Computed values

Crystal; Case; Method; Remark; ²H QCC (C_Q) [MHz]; Electric field gradient asymmetry parameter
amorphous Ga-Zn oxide (Ga:Zn = 2:1); "H atom (neighbours Ga at 1.63 Å (which has 3 O), Zn at 1.76 Å (4 O); nearest O at 2.52 and 2.69 Å) at interstitial H (charge -1; as H on metal; nearest metals Ga at 1.6 Å, Zn at 1.8 Å, Ga at 3.0 Å, Ga at 3.1 Å and Ga at 3.2 Å)"; LAK on r2SCAN geometries; "such values missed their lab check, which had only other elements; a learned potential made the glass; usually not the lowest form at this charge; includes a lasting rearrangement of the glass"; 0.091; 0.05
a-InGaZnO (In:Ga:Zn = 2:1:3); "H atom (neighbours Zn at 1.74 Å (which has 5 O), Zn at 1.76 Å (4 O), In at 2.27 Å (5 O); nearest O at 2.72 and 2.74 Å) at an O vacancy holding one H (charge +1; as H on metal; the missing O was bonded to 1 In, 1 Ga and 2 Zn; nearest metals Zn at 1.8 Å, Zn at 1.9 Å, In at 2.2 Å, Ga at 2.3 Å and Zn at 3.4 Å)"; HSE06 on r2SCAN geometries; "such values missed their lab check, which had only other elements; a learned potential made the glass; the sign means little, as η is near 1"; 0.043; 0.89
amorphous In-Zn oxide (In:Zn = 1:3); "H atom (neighbours Zn at 1.68 Å (which has 3 O), In at 1.86 Å (6 O), Zn at 2.24 Å (4 O); nearest O at 2.40 and 2.41 Å) at interstitial H (charge -1; as H on metal; nearest metals Zn at 1.7 Å, In at 1.9 Å, Zn at 2.2 Å, In at 2.5 Å and Zn at 2.9 Å)"; LAK on r2SCAN geometries; "such values missed their lab check, which had only other elements; a learned potential made the glass; usually not the lowest form at this charge"; 0.051; 0.61
amorphous In-Ga-Zn oxide (In:Ga:Zn = 5:1:6); "H atom (neighbours Ga at 1.57 Å (which has 3 O), Zn at 1.72 Å (3 O); nearest O at 2.48 and 2.59 Å) at an O vacancy with one H 3.2 Å away (charge -1; as H on metal; the missing O was bonded to 1 In, 1 Ga and 1 Zn; the metals nearest to the vacant site are In at 1.7 Å, In at 2.0 Å, In at 2.3 Å, Zn at 2.3 Å and Zn at 3.7 Å)"; LAK on r2SCAN geometries; "such values missed their lab check, which had only other elements; a learned potential made the glass; the structure isn't a minimum in HSE06; metals trap two of the electrons, and in HSE06 such forms are almost never as stable as charge +1"; 0.098; 0.15
a-InGaZnO (In:Ga:Zn = 1:2:1); "H atom (neighbours Ga at 1.67 Å (which has 4 O), Zn at 1.77 Å (3 O); nearest O at 2.93 and 2.95 Å) at an O vacancy holding two H (charge +2; as one H on metal and a hydroxyl; the missing O was bonded to 1 In, 1 Ga and 1 Zn; nearest metals Zn at 1.9 Å, Ga at 2.1 Å, In at 2.9 Å, Ga at 3.3 Å and Ga at 3.3 Å)"; DFT-r2SCAN; "such values missed their lab check, which had only other elements; a learned potential made the glass"; 0.069; 0.26
amorphous In-Ga-Zn oxide (In:Ga:Zn = 3:1:2); "H atom (of a hydroxyl; nearest O at 0.976 and 1.97 Å; its O has Zn at 2.08 Å (which has 5 O), In at 2.16 Å (6 O)) at interstitial H (charge +1; as a hydroxyl; nearest metals In at 2.4 Å, In at 2.4 Å, Ga at 2.4 Å, Zn at 2.6 Å and Zn at 3.2 Å)"; DFT-r2SCAN; "such values missed their lab check, which had only other elements; a learned potential made the glass"; 0.257; 0.07
a-InGaZnO (In:Ga:Zn = 2:1:2); "H atom (of a hydroxyl; nearest O at 0.999 and 1.57 Å; its O has In at 2.06 Å (which has 6 O), In at 2.12 Å (6 O)) at interstitial H (charge -1; as a hydroxyl; nearest metals Zn at 2.6 Å, In at 2.6 Å, In at 2.9 Å, In at 2.9 Å and In at 3.0 Å)"; LAK on r2SCAN geometries; "such values missed their lab check, which had only other elements; a learned potential made the glass; it may ionize in a larger cell; metals trap two of the electrons, and in HSE06 such forms are almost never as stable as charge +1"; 0.190; 0.07
amorphous Ga-Zn oxide (Ga:Zn = 1:5); "H atom (of a hydroxyl; nearest O at 0.969 and 2.10 Å; its O has Zn at 2.07 Å (which has 5 O), Zn at 2.07 Å (5 O), Zn at 2.11 Å (4 O)) at interstitial H (charge -1; as a hydroxyl; nearest metals Zn at 2.4 Å, Zn at 2.5 Å, Zn at 2.6 Å, Zn at 2.6 Å and Zn at 2.8 Å)"; LAK on r2SCAN geometries; "such values missed their lab check, which had only other elements; a learned potential made the glass; it may ionize in a larger cell; metals trap two of the electrons, and in HSE06 such forms are almost never as stable as charge +1; includes a lasting rearrangement of the glass"; 0.288; 0.06
a-InGaZnO (In:Ga:Zn = 3:2:1); "H atom (neighbours In at 1.77 Å (which has 4 O); nearest O at 2.64 and 2.75 Å) at an O vacancy holding one H (charge -1; as H on metal; the missing O was bonded to 2 In, 1 Ga and 1 Zn; nearest metals Ga at 1.6 Å, In at 2.1 Å, In at 2.2 Å, Zn at 2.9 Å and Zn at 3.0 Å)"; DFT-r2SCAN; "such values missed their lab check, which had only other elements; a learned potential made the glass; it may ionize in a larger cell; metals trap two of the electrons, and in HSE06 such forms are almost never as stable as charge +1"; 0.051; 0.03
amorphous In-Ga oxide (In:Ga = 1:1); "H atom (of a hydroxyl; nearest O at 0.995 and 1.54 Å; its O has In at 2.11 Å (which has 5 O), In at 2.18 Å (5 O), In at 2.27 Å (6 O)) at interstitial H (charge -1; as a hydroxyl; nearest metals Ga at 2.3 Å, Ga at 2.6 Å, In at 2.6 Å, Ga at 2.7 Å and In at 2.7 Å)"; HSE06 on r2SCAN geometries; "such values missed their lab check, which had only other elements; a learned potential made the glass; metals trap two of the electrons, and in HSE06 such forms are almost never as stable as charge +1; includes a lasting rearrangement of the glass"; 0.193; 0.07
In-Ga-O in the amorphous phase (In:Ga at. ratio 2:1); "H atom (of a hydroxyl; nearest O at 0.968 and 2.29 Å; its O has In at 2.18 Å (which has 5 O), In at 2.18 Å (6 O)) at interstitial H (charge -1; as a hydroxyl; nearest metals In at 2.5 Å, In at 2.6 Å, In at 2.7 Å, Ga at 2.8 Å and Ga at 3.1 Å)"; DFT-r2SCAN; "such values missed their lab check, which had only other elements; a learned potential made the glass; metals trap two of the electrons, and in HSE06 such forms are almost never as stable as charge +1; includes a lasting rearrangement of the glass"; 0.296; 0.08
amorphous In-Ga-Zn oxide (In:Ga:Zn = 2:1:1); "H atom (neighbours Zn at 1.66 Å (which has 4 O), In at 1.98 Å (5 O); nearest O at 2.42 and 2.48 Å) at an O vacancy holding one H (charge -1; as H on metal; the missing O was bonded to 1 In, 1 Ga and 1 Zn; nearest metals Ga at 1.5 Å, In at 1.8 Å, Zn at 2.1 Å, In at 3.6 Å and In at 3.6 Å)"; LAK on r2SCAN geometries; "such values missed their lab check, which had only other elements; a learned potential made the glass; it may ionize in a larger cell; metals trap two of the electrons, and in HSE06 such forms are almost never as stable as charge +1"; 0.045; 0.48